{"formula": "bare Ru(0001) vs. bare amorphous Al2O3", "case": "initial uptake of (1-ethyl-1,4-cyclohexadiene)(ethylbenzene)ruthenium with no inhibitor, precursor pressure at the surface 10 Pa", "xc": "transition-state theory on r2SCAN+rVV10 (no better than guessing on published processes)", "remark": "this method missed its lab check on sticking probabilities; first steps on ideal surfaces, not a film's selectivity; one patch of a glass that a learned potential made; the limits are for a further step that takes 1 s or no time; this approach missed its lab check on selectivity; uptake on Ru(0001) may be too high; uptake on bare Al2O3 is rough", "lower limit of log10 of the uptake rate on Ru(0001) over that on bare Al2O3 at 250 °C": 0.0, "upper limit of log₁₀ of R(Ru(0001))/R(unterminated Al2O3) at T = 250 °C": 5.6}